First-principles data

AlN, V_N-Be_Al complex, charge -1, Cs symmetry
functional: RPBE at r²SCAN's lattice
mean distance from Be to 3 N neighbours (for the defect's Be): 1.714 Å